First-principles data

formula, case, functional, remark, result
Si-N bond breaking by aqueous NH₄⁺/HF₂⁻ etchant in the Si nitride model cluster Si(NH₂)₂(OH)-NHSiH₃, "with 3 extra water molecules treated explicitly, 1 mol L⁻¹ preassembled etchant, via an associative pathway", r2SCAN-D4/SMD//B3LYP-D4, "this method missed its lab check; probably overstates the barrier, as another protonated group would leave first; ωB97M-V's Si-N barriers are far below those from measured etch rates", largest free energy barrier at 25 °C measured from the reactants or any preceding minimum 42.7 kJ mol⁻¹; log10 of the Eyring rate constant per bond (s⁻¹) at 25 °C and 1 M preassociated etchant 5.3
acid attack by aqueous H₃O⁺ on the silicon nitride model cluster Si(OH)₃-NH₂ with hydrolysis of its Si–N bond, "no further explicit waters, etchant at 1 mol/L, associative path", ωB97M-V/SMD//B3LYP-D4, "this method missed its lab check; with so few waters the separated reactants lie too high, so the etchant seems too reactive; ωB97M-V's Si-N barriers are far below those from measured etch rates", largest free energy barrier at 25 °C measured from the reactants or any preceding minimum 69.3 kJ mol⁻¹; log10 of the pseudo-first-order Eyring rate constant per bond in s⁻¹ at 25 °C and 1 mol/L etchant 0.6
the aqueous cleavage of the Si-O bond of SiF3-OAs(OH)2 (a cluster model of arsenic-doped oxide) by acid hydrolysis with H3O⁺, "3 further explicit waters, etchant at 1 mol/L, associative path", r2SCAN-D4/SMD//B3LYP-D4, "this method missed its lab check; probably too high, as the hydronium must stay beside the bond", largest free energy barrier at 25 °C measured from the reactants or any preceding minimum 47.7 kJ mol⁻¹; log10 of the pseudo-first-order Eyring rate constant per bond in s⁻¹ at 25 °C and 1 mol/L etchant 4.4
the aqueous cleavage of the Si-N bond of Si(NH2)(OH)2-NH2 (a cluster model of silicon nitride) by H3PO4, "3 further explicit waters, etchant at 1 mol/L, associative path", ωB97M-V/C-PCM//B3LYP-D4, this method missed its lab check; ωB97M-V's Si-N barriers are far below those from measured etch rates, largest free energy barrier at 25 °C measured from the reactants or any preceding minimum 30.1 kJ mol⁻¹; log10 of the pseudo-first-order Eyring rate constant per bond in s⁻¹ at 25 °C and 1 mol/L etchant 7.5
the aqueous oxidation of the Ge-Ge bond of GeH(SiH3)2-GeH3 (a cluster model of SiGe) by H2O2, "3 further explicit waters, etchant at 1 mol/L, one-step oxidation", ωB97M-V/C-PCM//B3LYP-D4, "this method missed its lab check; B3LYP-D4 and ωB97M-V disagree, so the saddle may be misplaced; probably too high, as this functional overestimates saddles with a long O-O bond; ωB97M-V's barriers for Ge and SiGe are far above those from measured etch rates", largest free energy barrier at 25 °C measured from the reactants or any preceding minimum 182.1 kJ mol⁻¹; log10 of the pseudo-first-order Eyring rate constant per bond in s⁻¹ at 25 °C and 1 mol/L etchant -19.1
aqueous cleavage of the Si-N bond of Si(NH2)2-NH in the ring Si(NH2)2NH(SiH2NH) (a cluster model of silicon nitride) by water, "3 further explicit waters, in pure water, a second alternative to the lowest path found, associative path", LC-ωPBE-D3(BJ)/SMD//B3LYP-D4, this method missed its lab check; ωB97M-V's Si-N barriers are far below those from measured etch rates, largest free energy barrier at 25 °C measured from the reactants or any preceding minimum 66.2 kJ mol⁻¹
Zr-O bond scission by aqueous HF₂⁻ in Zr(OH)₃-OSi(OH)₃ (a model cluster for Zr silicate), "explicit solvation by 3 further H2O, 1 mol dm⁻³ etchant, mechanism in which the metal first coordinates the new ligand", r2SCAN-D4/SMD//B3LYP-D4, "this method missed its lab check; the metal has fewer neighbors than in many solids, so may react far more easily than its film; the metal may hold too few waters; ωB97M-V's barriers on metals are below measured ones; forms with a further bridge, which can be much lower, were left out", largest free energy barrier at 25 °C measured from the reactants or any preceding minimum 48.4 kJ mol⁻¹; log10 of the pseudo-first-order Eyring rate constant per bond in s⁻¹ at 25 °C and 1 mol/L etchant 4.3
H₂SO₄-aided aqueous reaction of water with the SiO₂ model cluster Si(OH)₂F-OSi(OH)₃ that breaks the Si–O bond, "with 3 extra water molecules treated explicitly, 1 mol L⁻¹ preassembled etchant, via an associative pathway", ωB97M-V/C-PCM//B3LYP-D4, this method missed its lab check, largest free energy barrier at 25 °C measured from the reactants or any preceding minimum 65.9 kJ mol⁻¹; log10 of the Eyring rate constant per bond (s⁻¹) at 25 °C and 1 M preassociated etchant 1.3
aqueous cleavage of the Si-O bond of Si(OH)3-OAl(OH)3⁻ (a cluster model of a silicate of Al) by water (helped by H3PO4), "3 extra explicit H2O, [etchant] = 1 M, associative pathway", ωB97M-V/SMD//B3LYP-D4, "this method missed its lab check; the metal has fewer neighbors than in many solids, so may react far more easily than its film; the metal may hold too few waters; forms with a further bridge, which can be much lower, were left out", largest free energy barrier at 25 °C measured from the reactants or any preceding minimum 72.6 kJ mol⁻¹; log10 of the pseudo-first-order Eyring rate constant per bond in s⁻¹ at 25 °C and 1 mol/L etchant 0.1
oxidative attack of CH3C(O)OOH on the Ge–H bond of the SiGe model cluster Ge(SiH₃)₂F-H in aqueous solution, "3 extra explicit H2O, [etchant] = 1 M, one-step oxidation, not the lowest path found", ωB97M-V/SMD//B3LYP-D4, "this method missed its lab check; probably too high, as this functional overestimates saddles with a long O-O bond; ωB97M-V's barriers for Ge and SiGe are far above those from measured etch rates", largest free energy barrier at 25 °C measured from the reactants or any preceding minimum 128.1 kJ mol⁻¹
NH₂OH-induced Si-O bond rupture in the SiF₃-OSi(OH)₃ cluster model of SiO₂ in aqueous media with the reagent's O as the donor atom, "3 extra explicit H2O, [etchant] = 1 M, associative pathway", ωB97M-V/C-PCM//B3LYP-D4, this method missed its lab check; a lower path may exist, largest free energy barrier at 25 °C measured from the reactants or any preceding minimum 43.5 kJ mol⁻¹; log10 of the pseudo-first-order Eyring rate constant per bond in s⁻¹ at 25 °C and 1 mol/L etchant 5.2
"SiO₂ etching in water (cluster Si(OH)F₂-OSiH₃, Si-O bond broken by 2 HF)", "with 3 extra water molecules treated explicitly, 1 mol L⁻¹ preassembled etchant, via an associative pathway", r2SCAN-D4/SMD//B3LYP-D4, this method missed its lab check, largest free energy barrier at 25 °C measured from the reactants or any preceding minimum 30.4 kJ mol⁻¹; log10 of the Eyring rate constant per bond (s⁻¹) at 25 °C and 1 M preassociated etchant 7.5
silicon–carbon bond scission by the HF₂⁻ ion in water for SiC or SiCO modeled as the cluster Si(OH)₃-CH₂SiH₃, "2 extra explicit H2O, [etchant] = 1 M, associative pathway", ωB97M-V/C-PCM//B3LYP-D4, this method missed its lab check, largest free energy barrier at 25 °C measured from the reactants or any preceding minimum 141.5 kJ mol⁻¹; log10 of the pseudo-first-order Eyring rate constant per bond in s⁻¹ at 25 °C and 1 mol/L etchant -12.0
"aqueous-phase reaction of HF, aided by H₃O⁺, with the silicon nitride model compound Si(NHSiH₃)₂(NH₂)-NH₂ to break the Si–N bond", "3 further explicit waters, etchant at 1 mol/L, its parts already together, a second alternative to the lowest path found, associative path", ωB97M-V/SMD//B3LYP-D4, "this method missed its lab check; rough, as a constrained structure stands in for a saddle; ωB97M-V's Si-N barriers are far below those from measured etch rates", largest free energy barrier at 25 °C measured from the reactants or any preceding minimum 37.7 kJ mol⁻¹
aqueous cleavage of the Si-Br bond of Si(SiH3)3-Br (a cluster model of silicon after a halogen's etch) by water (helped by NH4⁺), "3 extra explicit H2O, [etchant] = 1 M, associative pathway", r2SCAN-D4/SMD//B3LYP-D4, this method missed its lab check, largest free energy barrier at 25 °C measured from the reactants or any preceding minimum 39.0 kJ mol⁻¹; log10 of the pseudo-first-order Eyring rate constant per bond in s⁻¹ at 25 °C and 1 mol/L etchant 6.0
the aqueous cleavage of the Si-Si bond of Si(SiH3)2(OH)-SiH3 (a cluster model of silicon) by HF2⁻ with NH4⁺, "3 further explicit waters, etchant at 1 mol/L, its parts already together, an alternative to the lowest path found, associative path", ωB97M-V/C-PCM//B3LYP-D4, "this method missed its lab check; rough, as a constrained structure stands in for a saddle", largest free energy barrier at 25 °C measured from the reactants or any preceding minimum 87.4 kJ mol⁻¹
"the aqueous cleavage of the Si-Si bond of Si(OH)-Si at a corner of a ten-atom cage cut from silicon and capped with H, as on a (111) face (a cluster model of silicon) by water", "3 further explicit waters, in pure water, associative path", PBE0-D3(BJ)/SMD//B3LYP-D4, this method missed its lab check, largest free energy barrier at 25 °C measured from the reactants or any preceding minimum 102.5 kJ mol⁻¹; log10 of the per-bond transition state theory rate in s⁻¹ at 25 °C in pure H2O -5.2
aqueous cleavage of the Si-Cl bond of Si(OSiH3)(OH)2-Cl (a cluster model of SiO2 with leftover Cl) by water (helped by HF), "3 extra explicit H2O, [etchant] = 1 M, direct, adduct-free alternative to the lowest pathway found", r2SCAN-D4/SMD//B3LYP-D4, this method missed its lab check, largest free energy barrier at 25 °C measured from the reactants or any preceding minimum 50.3 kJ mol⁻¹
breaking of the silicon-silicon bond in Si(SiH₃)(OH)₂-SiH₃ (a molecular model of silicon) by NH₃ under aqueous conditions, "3 additional explicit waters, etchant concentration 1 mol/L, associative mechanism, alternative to the lowest-energy path located", LC-ωPBE-D3(BJ)/SMD//B3LYP-D4, this method missed its lab check, largest free energy barrier at 25 °C measured from the reactants or any preceding minimum 107.9 kJ mol⁻¹
reaction of SiCl₃-Cl with F⁻ in water that breaks the Si–Cl bond, "3 extra explicit H2O, [etchant] = 1 M, associative pathway", r2SCAN-D4/SMD//B3LYP-D4, "this method missed its lab check; rough, as its top isn't a saddle", largest free energy barrier at 25 °C measured from the reactants or any preceding minimum 39.7 kJ mol⁻¹; log10 of the pseudo-first-order Eyring rate constant per bond in s⁻¹ at 25 °C and 1 mol/L etchant 5.8
silicon–hydrogen bond cleavage by the OH⁻ ion in water for silicon modeled as a SiH(SiH₃)₂-H cluster, "3 additional explicit waters, etchant concentration 1 mol/L, associative mechanism, alternative to the lowest-energy path located", PBE0-D3(BJ)/SMD//B3LYP-D4, this method missed its lab check, largest free energy barrier at 25 °C measured from the reactants or any preceding minimum 62.8 kJ mol⁻¹
breaking of the silicon–silicon bond in SiH₂(OH)-Si(SiH₃)(GeH₃)₂ (a molecular model of SiGe) by the HF₂⁻ ion in water, "3 extra explicit H2O, [etchant] = 1 M, associative pathway", ωB97M-V/SMD//B3LYP-D4, this method missed its lab check, largest free energy barrier at 25 °C measured from the reactants or any preceding minimum 48.2 kJ mol⁻¹; log10 of the pseudo-first-order Eyring rate constant per bond in s⁻¹ at 25 °C and 1 mol/L etchant 4.4; log_10 of the per-bond second-order Eyring rate constant (M⁻¹ s⁻¹) at 25 °C in the dilute limit 4.4
"Si–C scission (cluster: Si(OSiH₃)₃-CH₃, model for: low-k SiCOH, etchant: aq. F⁻)", "3 extra explicit H2O, [etchant] = 1 M, associative pathway", ωB97M-V/C-PCM//B3LYP-D4, "this method missed its lab check; B3LYP-D4 and ωB97M-V disagree, so the saddle may be misplaced", largest free energy barrier at 25 °C measured from the reactants or any preceding minimum 184.1 kJ mol⁻¹; log10 of the pseudo-first-order Eyring rate constant per bond in s⁻¹ at 25 °C and 1 mol/L etchant -19.5
"AlF₂(H₂O)–OAl(OH)₂(H₂O) + H₃O⁺(aq) (Al–O acid hydrolysis, Al₂O₃ cluster model)", "reactants plus 3 explicit H2O, etchant conc. 1 M, hydrolysis route", LC-ωPBE-D3(BJ)/SMD//B3LYP-D4, "this method missed its lab check; the metal has fewer neighbors than in many solids, so may react far more easily than its film; the metal may hold too few waters; ωB97M-V's barriers on metals are below measured ones; forms with a further bridge, which can be much lower, were left out", largest free energy barrier at 25 °C measured from the reactants or any preceding minimum 54.2 kJ mol⁻¹; log10 of the pseudo-first-order Eyring rate constant per bond in s⁻¹ at 25 °C and 1 mol/L etchant 3.3